First-principles data

amorphous SiO2 with 4.1 OH groups/nm², C atom (bonded to H, 2 C and Mg; one of 6 alike) of intact adsorbed MgCp2, surface coverage 0.69 nm⁻²; r2SCAN on r2SCAN+rVV10 geometries (remark: one small patch, and a learned potential made the glass; the surface is metastable, as it has a lower form; partly dissociated, with a bond stretched by over 18%); ground-state q_Bader(C): -0.26 e; Bader charge of C with the core hole (hole charge included): -1.28 e; Bader electron gain ΔN of the adsorbate in response to core ionization (overestimates the transferred charge): 0.04; peak-to-peak variation of the initial-state carbon 1s shift among like atoms: 0.11 eV